Ca4InSi3 (space group Pmm2)
functional: r2SCAN meta-GGA
number of electrons in occupied 5s states per In atom: 1.4
EF-referenced center of mass of the occupied In 5s partial DOS: -5.64 eV
number of electrons in occupied 5p states per In atom: 2.9
EF-referenced center of mass of the occupied In 5p partial DOS: -1.99 eV
number of electrons in occupied 3p states per Si atom: 3.7
EF-referenced center of mass of the occupied Si 3p partial DOS: -2.41 eV

Ag3OsBr2Cl6 (space group C2/m)
functional: r²SCAN+rVV10
number of electrons in occupied 4d states per Ag atom: 9.8
occupied Ag 4d band center relative to the valence band maximum: -2.75 eV
number of electrons in occupied 5d states per Os atom: 6.0
occupied Os 5d band center relative to the valence band maximum: -4.03 eV
number of electrons in occupied 4p states per Br atom: 5.5
occupied Br 4p band center relative to the valence band maximum: -2.56 eV

TlNbH2Cl8 (space group P-1)
functional: r²SCAN+rVV10
number of electrons in occupied 3p states per Cl atom: 5.3
occupied Cl 3p band center relative to the valence band maximum: -1.70 eV

Ba2Mg4AuGe3 (space group P-4m2)
functional: r2SCAN meta-GGA
number of electrons in occupied 4p states per Ge atom: 4.3
EF-referenced center of mass of the occupied Ge 4p partial DOS: -1.73 eV

C7H11MnN5O7 (space group P-1)
functional: r²SCAN+rVV10
number of electrons in occupied 3d states per Mn atom: 5.2
occupied Mn 3d band center relative to the valence band maximum: -1.55 eV
number of electrons in occupied 2p states per C atom: 2.0
occupied C 2p band center relative to the valence band maximum: -6.79 eV
number of electrons in occupied 2p states per O atom: 4.8
occupied O 2p band center relative to the valence band maximum: -5.37 eV

In7IrTaO8 (space group F-43m)
functional: r2SCAN meta-GGA
number of electrons in occupied 5s states per In atom: 1.0
EF-referenced center of mass of the occupied In 5s partial DOS: -5.47 eV
number of electrons in occupied 5p states per In atom: 1.1
EF-referenced center of mass of the occupied In 5p partial DOS: -4.61 eV
number of electrons in occupied 5d states per Ir atom: 8.1
EF-referenced center of mass of the occupied Ir 5d partial DOS: -2.96 eV

TbFe4Al9Si6 (space group P42/nmc)
functional: r2SCAN meta-GGA
number of electrons in occupied 5d states per Tb atom: 2.6
EF-referenced center of mass of the occupied Tb 5d partial DOS: -3.26 eV
number of electrons in occupied 3d states per Fe atom: 7.2
EF-referenced center of mass of the occupied Fe 3d partial DOS: -1.72 eV
number of electrons in occupied 3p states per Al atom: 2.1
EF-referenced center of mass of the occupied Al 3p partial DOS: -4.38 eV

ordered RaI1.5Br0.5 (space group C2/m)
functional: r²SCAN+rVV10
number of electrons in occupied 5p states per I atom: 5.8
occupied I 5p band center relative to the valence band maximum: -1.00 eV
number of electrons in occupied 4p states per Br atom: 5.8
occupied Br 4p band center relative to the valence band maximum: -1.58 eV